AlB3N2Sb2 (No. 160)
functional: BLYP
remark: doubtful: it includes the strain energy of another functional's geometry
formation enthalpy: 0.19 eV atom⁻¹

MgZrBi2 (No. 166)
functional: r2SCAN
remark: doubtful: it includes the strain energy of another functional's geometry
formation enthalpy: -0.24 eV atom⁻¹

CaAl2ZrO6 (P4/mmm)
functional: PBE
formation enthalpy: -2.93 eV atom⁻¹

Rb2MoPAs (No. 71)
functional: SevenNet-0 (machine-learned potential)
formation enthalpy: -0.05 eV atom⁻¹

CuGaO2 (P-6m2)
functional: r2SCAN
remark: doubtful: it includes the strain energy of another functional's geometry
formation enthalpy: -1.00 eV atom⁻¹

In4AlN3Sb2 (Cm)
functional: r2SCAN
remark: doubtful: it includes the strain energy of another functional's geometry
formation enthalpy: -0.16 eV atom⁻¹

MoNb2N3 (Immm)
functional: MACE-MPA-0 (machine-learned potential)
formation enthalpy: -0.65 eV atom⁻¹

Mg2FeV2O8 (No. 64)
functional: PBE+U
formation enthalpy: -2.53 eV atom⁻¹

TaNbP2 (Imm2)
functional: PBEsol
formation enthalpy: -1.05 eV atom⁻¹

InGaS2 (No. 187)
functional: r2SCAN+D4
remark: doubtful: it includes the strain energy of another functional's geometry
formation enthalpy: -0.75 eV atom⁻¹

GeBi2Se2Te2, sheet
functional: LDA
formation enthalpy: -0.15 eV atom⁻¹

TaNbC2 (No. 8)
functional: PBE
formation enthalpy: -0.65 eV atom⁻¹

In2SeS (No. 186)
functional: PBE+D3(BJ)
formation enthalpy: -0.54 eV atom⁻¹

KLaTi2O6 (No. 38)
functional: PBEsol
remark: doubtful: it includes the strain energy of another functional's geometry
formation enthalpy: -3.16 eV atom⁻¹

WTaSe2Te2 (No. 156)
functional: r2SCAN
remark: doubtful: it includes the strain energy of another functional's geometry
formation enthalpy: -0.48 eV atom⁻¹

beta-cuprous selenide
functional: r2SCAN
formation enthalpy: -0.04 eV atom⁻¹
experimental value: formation enthalpy = -55 kJ/mol (α cubic)

CsNiF4 (No. 85)
functional: PBE+U
formation enthalpy: -2.35 eV atom⁻¹

Y6CoNi (Pmc21)
functional: PBE
formation enthalpy: -0.20 eV atom⁻¹

GaAl3O6 (No. 148), R-3 order with 12% unlike pairs
functional: PBEsol
formation enthalpy: -2.85 eV atom⁻¹

MgCd5S3Se3 (No. 156)
functional: r2SCAN
formation enthalpy: -0.90 eV atom⁻¹

Fe3Co2Pd (No. 164)
functional: PBE
formation enthalpy: 0.04 eV atom⁻¹

RhCo2 (No. 164)
functional: PBE
formation enthalpy: 0.07 eV atom⁻¹

W3Nb3Co7 (No. 160)
functional: PET-OMat-S (machine-learned potential)
formation enthalpy: -0.10 eV atom⁻¹

NdNiGe4 (Cmmm)
functional: PBE
formation enthalpy: -0.37 eV atom⁻¹

gallium orthophosphate (GaPO4) (No. 82)
functional: MACE-MPA-0 (machine-learned potential)
formation enthalpy: -2.31 eV atom⁻¹
experimental value: GaPO4 (trigonal, P3121): formation enthalpy = -1413 kJ/mol

Sr2HfSnO6 (No. 87)
functional: SevenNet-0 (machine-learned potential)
formation enthalpy: -2.85 eV atom⁻¹

BaNCTeCl (No. 11)
functional: SevenNet-l3i5 (machine-learned potential)
formation enthalpy: -0.96 eV atom⁻¹

GaAlB2P4 (Pmm2)
functional: PET-MAD-S 1.6 (machine-learned potential)
remark: doubtful: it includes the strain energy of another functional's geometry
formation enthalpy: 0.32 eV atom⁻¹

CoCu2Al (No. 160)
functional: PET-OMat-S (machine-learned potential)
formation enthalpy: -0.02 eV atom⁻¹

PbGeO2 (No. 129)
functional: rev-vdW-DF2
formation enthalpy: -1.18 eV atom⁻¹

BaLaFe2O6 (No. 225)
functional: LDA
formation enthalpy: -2.54 eV atom⁻¹

CuPt-ordered InGaSb2
functional: PET-OMat-S (machine-learned potential)
formation enthalpy: -0.11 eV atom⁻¹